Simulation summary

compound	space group	theory	frequency of the lowest Γ-point optical mode (negative values denote imaginary frequencies) [cm⁻¹]
CrIr3	Pm-3m, cubic	DFT (r2SCAN)	127.8
In3Al2P2As3	R3m	DFT (r2SCAN)	37.35